Calculated properties

CoAuO$_{2}$ (space group R$\bar{3}$m); DFT (PBEsol); G$_{VRH}$: 70.19 GPa; isotropic Young's modulus in the Voigt–Reuss–Hill (VRH) scheme: 190.1 GPa; elastic modulus C$_{11}$: 334.3 GPa; elastic modulus C$_{12}$: 134.0 GPa; elastic modulus C$_{13}$: 156.1 GPa; elastic modulus C$_{33}$: 408.5 GPa
AlB7P8 (space group P3m1); PET-OMat-S (machine-learned potential); G$_{VRH}$: 118.4 GPa; isotropic Young's modulus in the Voigt–Reuss–Hill (VRH) scheme: 274.2 GPa; max. Γ phonon freq. (computed cell): 755.9 cm^-1; energy relative to the composition-weighted average of BP and AlP in their P63mc forms: 139.9 meV per atom; ν (Hill average): 0.158; empirically estimated Vickers hardness: 17.88 GPa
AlAgP$_{2}$Se$_{5}$S (space group P1); rVV10; G$_{VRH}$: 15.06 GPa; isotropic Young's modulus in the Voigt–Reuss–Hill (VRH) scheme: 39.00 GPa; ν (Hill average): 0.295
ordered Cd$_{0.2}$Zn$_{0.8}$S (space group R3m); Stillinger-Weber (force field); G$_{VRH}$: 29.25 GPa; isotropic Young's modulus in the Voigt–Reuss–Hill (VRH) scheme: 78.15 GPa; elastic modulus C$_{11}$: 121.4 GPa; elastic modulus C$_{12}$: 56.39 GPa; elastic modulus C$_{13}$: 58.24 GPa; elastic modulus C$_{33}$: 126.5 GPa
ZrBaAs$_{2}$O$_{8}$ (space group P$\bar{3}$); SevenNet-0 (machine-learned potential); G$_{VRH}$: 22.97 GPa; isotropic Young's modulus in the Voigt–Reuss–Hill (VRH) scheme: 55.64 GPa; elastic modulus C$_{11}$: 56.43 GPa; elastic modulus C$_{12}$: 7.54 GPa; elastic modulus C$_{13}$: 25.79 GPa; elastic modulus C$_{33}$: 65.87 GPa
Al$_{3}$Ga$_{3}$P$_{5}$As (space group P3m1); PET-MAD-S 1.6 (machine-learned potential); G$_{VRH}$: 47.34 GPa; isotropic Young's modulus in the Voigt–Reuss–Hill (VRH) scheme: 118.2 GPa; elastic modulus C$_{11}$: 146.9 GPa; elastic modulus C$_{12}$: 51.10 GPa; elastic modulus C$_{13}$: 33.48 GPa; elastic modulus C$_{33}$: 173.2 GPa
Y4HfZrN6 (space group C2/m); MACE-MPA-0 (machine-learned potential); G$_{VRH}$: 129.0 GPa; isotropic Young's modulus in the Voigt–Reuss–Hill (VRH) scheme: 313.9 GPa; max. Γ phonon freq. (computed cell): 536.3 cm^-1; energy relative to the composition-weighted average of Y$_{2}$HfN$_{3}$ and Y$_{2}$ZrN$_{3}$ in their Immm forms: -0.960 meV per atom; ν (Hill average): 0.217; polycrystalline longitudinal sound velocity: 7.054 km/s
SnPb3S3Se (space group Pmmm); PET-OMat-S (machine-learned potential); G$_{VRH}$: 24.82 GPa; isotropic Young's modulus in the Voigt–Reuss–Hill (VRH) scheme: 63.70 GPa; max. Γ phonon freq. (computed cell): 197.6 cm^-1; ν (Hill average): 0.283; polycrystalline longitudinal sound velocity: 3.435 km/s; polycrystalline shear wave velocity: 1.889 km/s
Bi$_{2}$CdZn$_{3}$P$_{2}$N$_{8}$ (space group P1); PET-MAD-S 1.6 (machine-learned potential); G$_{VRH}$: 62.59 GPa; isotropic Young's modulus in the Voigt–Reuss–Hill (VRH) scheme: 163.0 GPa; ν (Hill average): 0.302; polycrystalline longitudinal sound velocity: 5.492 km/s; polycrystalline shear wave velocity: 2.926 km/s; θ$_{D}$^el: 416.2 K
InHgAgS$_{3}$ (space group Cm); PET-OMat-S (machine-learned potential); G$_{VRH}$: 15.76 GPa; isotropic Young's modulus in the Voigt–Reuss–Hill (VRH) scheme: 42.83 GPa; ν (Hill average): 0.359; polycrystalline longitudinal sound velocity: 3.586 km/s; polycrystalline shear wave velocity: 1.683 km/s; θ$_{D}$^el: 190.8 K
TaNiAl (space group Imma); PET-OMat-S (machine-learned potential); G$_{VRH}$: 110.8 GPa; isotropic Young's modulus in the Voigt–Reuss–Hill (VRH) scheme: 277.0 GPa; ν (Hill average): 0.249; polycrystalline longitudinal sound velocity: 5.622 km/s; polycrystalline shear wave velocity: 3.249 km/s; θ$_{D}$^el: 445.0 K
BaAs2 (space group P21/m); PET-OMat-S (machine-learned potential); G$_{VRH}$: 18.07 GPa; isotropic Young's modulus in the Voigt–Reuss–Hill (VRH) scheme: 46.39 GPa; ν (Hill average): 0.284; polycrystalline longitudinal sound velocity: 3.365 km/s; polycrystalline shear wave velocity: 1.849 km/s; θ$_{D}$^el: 197.3 K
CoNb$_{3}$ (space group Fm$\bar{3}$m); MACE-MPA-0 (machine-learned potential); G$_{VRH}$: 65.66 GPa; isotropic Young's modulus in the Voigt–Reuss–Hill (VRH) scheme: 179.0 GPa; elastic modulus C$_{11}$: 312.6 GPa; elastic modulus C$_{12}$: 171.0 GPa; elastic modulus C$_{44}$: 62.44 GPa; ν (Hill average): 0.363
Ag$_{4}$SrBa$_{3}$P$_{2}$As$_{2}$ (space group Cm); DFT (PBEsol); G$_{VRH}$: 34.19 GPa; isotropic Young's modulus in the Voigt–Reuss–Hill (VRH) scheme: 85.31 GPa; max. Γ phonon freq. (computed cell): 261.8 cm^-1; energy relative to the composition-weighted average of Sr$_{2}$Ag$_{2}$PAs and Ba$_{2}$Ag$_{2}$PAs in their P$\bar{6}$m2 forms: 3.898 meV per atom; ν (Hill average): 0.248; polycrystalline longitudinal sound velocity: 4.034 km/s
AgZrGe$_{2}$ (space group P4/nmm); HSE06 hybrid DFT; G$_{VRH}$: 65.50 GPa; isotropic Young's modulus in the Voigt–Reuss–Hill (VRH) scheme: 165.5 GPa; elastic modulus C$_{11}$: 190.4 GPa; elastic modulus C$_{12}$: 107.8 GPa; elastic modulus C$_{13}$: 75.04 GPa; elastic modulus C$_{33}$: 162.3 GPa
ordered Ba$_{0.5}$Ca$_{0.5}$As (space group P$\bar{6}$m2); DFT (PBEsol); G$_{VRH}$: 24.03 GPa; isotropic Young's modulus in the Voigt–Reuss–Hill (VRH) scheme: 60.79 GPa; elastic modulus C$_{11}$: 73.23 GPa; elastic modulus C$_{12}$: 34.46 GPa; elastic modulus C$_{13}$: 24.86 GPa; elastic modulus C$_{33}$: 73.55 GPa
In2Al4P5Sb (space group P3m1); PET-OMAD-S (machine-learned potential); G$_{VRH}$: 32.60 GPa; isotropic Young's modulus in the Voigt–Reuss–Hill (VRH) scheme: 84.65 GPa; elastic modulus C$_{11}$: 117.8 GPa; elastic modulus C$_{12}$: 49.25 GPa; elastic modulus C$_{13}$: 39.95 GPa; elastic modulus C$_{33}$: 135.6 GPa
MgCdO2 (space group R3m); SOGGA; G$_{VRH}$: 27.26 GPa; isotropic Young's modulus in the Voigt–Reuss–Hill (VRH) scheme: 75.48 GPa; elastic modulus C$_{11}$: 148.5 GPa; elastic modulus C$_{12}$: 79.95 GPa; elastic modulus C$_{13}$: 82.10 GPa
RuIr$_{2}$ (space group Immm); PET-OMAD-S (machine-learned potential); G$_{VRH}$: 258.0 GPa; isotropic Young's modulus in the Voigt–Reuss–Hill (VRH) scheme: 626.1 GPa; ν (Hill average): 0.213; polycrystalline longitudinal sound velocity: 6.032 km/s; polycrystalline shear wave velocity: 3.641 km/s; θ$_{D}$^el: 499.6 K
Ag$_{3}$Rb$_{2}$KSb$_{2}$ (space group R$\bar{3}$m); PET-MAD-S 1.6 (machine-learned potential); G$_{VRH}$: 5.40 GPa; isotropic Young's modulus in the Voigt–Reuss–Hill (VRH) scheme: 14.72 GPa; elastic modulus C$_{11}$: 28.45 GPa; elastic modulus C$_{12}$: 11.75 GPa; elastic modulus C$_{13}$: 11.78 GPa; elastic modulus C$_{33}$: 34.46 GPa
ordered Mg$_{0.75}$Cd$_{0.25}$O (space group R$\bar{3}$m); MACE-MPA-0 (machine-learned potential); G$_{VRH}$: 82.78 GPa; isotropic Young's modulus in the Voigt–Reuss–Hill (VRH) scheme: 208.2 GPa; elastic modulus C$_{11}$: 262.2 GPa; elastic modulus C$_{12}$: 84.39 GPa; elastic modulus C$_{13}$: 77.68 GPa; elastic modulus C$_{33}$: 286.3 GPa
SnGa$_{2}$MgN$_{4}$ (space group Pmm2); DFT (PBEsol); G$_{VRH}$: 75.29 GPa; isotropic Young's modulus in the Voigt–Reuss–Hill (VRH) scheme: 193.6 GPa; ν (Hill average): 0.285; polycrystalline longitudinal sound velocity: 6.719 km/s; polycrystalline shear wave velocity: 3.682 km/s
KNaLi2Be4Sb2P2 (space group Cm); r2SCAN meta-GGA; G$_{VRH}$: 28.72 GPa; isotropic Young's modulus in the Voigt–Reuss–Hill (VRH) scheme: 71.15 GPa; max. Γ phonon freq. (computed cell): 618.6 cm^-1; ν (Hill average): 0.238; polycrystalline longitudinal sound velocity: 5.205 km/s; polycrystalline shear wave velocity: 3.050 km/s
FeMn$_{2}$Ge (space group F$\bar{4}$3m); MACE-MPA-0 (machine-learned potential); G$_{VRH}$: 70.44 GPa; isotropic Young's modulus in the Voigt–Reuss–Hill (VRH) scheme: 180.6 GPa; elastic modulus C$_{11}$: 178.6 GPa; elastic modulus C$_{12}$: 117.3 GPa; elastic modulus C$_{44}$: 121.7 GPa; ν (Hill average): 0.282